Calculated properties

- trivalent Si center back-bonded to two Si atoms and one O atom near the Si(001)/SiO2 interface, 1.2 Å into the Si from interface 1, total charge 0, reaction: Si-H + NH3 → Si-NH2 + H2: r2SCAN + transition-state theory with a kT/h prefactor (remark: one path at one site in one model; not checked against measurements) log10 of the zero-point-corrected forward rate per second (at 125 °C) 4.8, log10 of the zero-point-corrected forward rate per second (at 400 °C) 8.3, log10 of the zero-point-corrected reverse rate per second (at 125 °C) 1.3, log10 of the zero-point-corrected reverse rate per second (at 400 °C) 6.3
- rutile SnO2 (P4_2/mnm), Mo_{Sn} center, total magnetic moment 0 μB for q = +2 and 1 μB for q = +1: HSE06 (remark: such values missed their lab check) emission width at 0 K (electron capture at charge +2) 0.50 eV
- RC for the gas-phase protolysis MoOF4 + (CH3)3CNH2 → MoO((CH3)3CNH)F3 + HF, in the singlet electronic state: PW6B95-D3(BJ)//ωB97X-D3(BJ) (remark: not checked against measurements) enthalpy at 298 K relative to the separated reactants -102.1 kJ/mol
- O vacancy complexed with NH near the amorphous Al2O3/monolayer MoS2 interface, z = 1.5 Å into amorphous Al2O3, with z = 0 at interface 1: HISS (remark: one site in one model; not checked against measurements) binding energy (positive if bound) relative to a free NH radical (charge +1 before and after) 4.97 eV, binding energy (positive if bound) relative to a free NH radical (charge 0 before and after) 7.08 eV
- amorphous InGaZnO4 with 6.9 OH per nm², band of the O-H stretch of weakly hydrogen-bonded OH bonded to Ga (one mode per cell) at the reacting site after the step O-H* + AlMe3 → O-AlMe2* + CH4, 1.2 nm² cell: r2SCAN+rVV10 (remark: such values missed their lab check in r2SCAN+rVV10; one small patch, and a learned potential made the glass; the product may have lower forms; rough for a hydrogen-bonded group) anharmonic wavenumber (Morse estimate) 3573 cm-1
- β-Si3N4(0001), bare and reconstructed, one impact of a neutral 50 eV Ar atom, normal incidence, aimed 0.1 Å from the highest atom (N), path passing 0.10 Å from N at the top and 1.47 Å from Si 0.6 Å below the top, slab at 0 K: r2SCAN molecular dynamics (remark: not checked against measurements; the slab is thin for this impact; one trajectory, not a mean) kinetic energy of the reflected Ar 3.82 eV, share of its energy that the reflected Ar keeps 7.6 %, exit angle of the reflected Ar (from the normal) 16 degrees, scattering angle of the reflected Ar (from its incident direction) 164 degrees
- borosilicate glass with an atomic ratio B:Si = 4:15 (modeled as Si30B8O72), one HF molecule: transition-state theory on r2SCAN on r2SCAN+rVV10 geometries (remark: not checked against measurements; the glass is a bond-switching model; may hold only below about 10^3 Pa; uncertain by an order of magnitude or more; a real film may be far more permeable; in some cells one of the path's saddles is unconfirmed, so the barrier may be too low) log10 of the permeability in mol/(m s Pa) (dilute gas, 25 °C, median over 5 cells) -18.1
- clean (111) surface of rhodium, C atom (bonded to 3 H and C) of intact adsorbed Pt(MeCp)Me3, adsorbate coverage of 1.01 per nm²: r2SCAN+rVV10 (remark: partly dissociated, with a bond stretched by over 18%) shortest bond length C-H 1.09 Å, longest bond length C-H 1.10 Å, bond length C-C 1.51 Å, height above the adsorbate-free surface's top heavy atom 2.9 Å
- zinc-blende GaAs (F-43m), Se on As's site next to Zn on Ga's site, charge 0, atom: As with 1 Zn at 2.42 Å and 3 Ga at 2.43 to 2.44 Å, 2.4 Å from the defect: r2SCAN ΔSCF (remark: such values missed their lab check; one k-point can split like atoms by about 0.3 eV) core-level As 3d binding-energy shift (relative to the perfect crystal) -0.27 eV, initial-state part of the As 3d shift (relative to the perfect crystal) -0.30 eV, final-state (screening) part of the As 3d shift (relative to the perfect crystal) 0.03 eV
- CHC(C)CHCHC surface species on a Ni2Al3(10-11) slab with aluminum termination: r2SCAN+rVV10//rev-vdW-DF2 (remark: the same calculation in rev-vdW-DF2 missed its lab check) formation energy (against CH4(g) and H2(g)) 7.90 eV
- TaAl3 (I4/mmm), D022 structure, in shear on (110) along [1-10], other stresses relaxed: r2SCAN stiffness of the softest long-wavelength acoustic wave (at 10.5% shear strain) 64.7 GPa, stiffness of the softest long-wavelength acoustic wave (at 14% shear strain) 44.8 GPa
- gaseous NbF5(AsH3), name: (arsine)pentafluoroniobium: binary-encounter-Bethe (BEB) theory on G0W0 levels//ωB97X-D3(BJ) (remark: not checked against measurements) peak total electron-impact ionization cross section 14.2 Å², electron energy at the peak of the ionization cross section 99 eV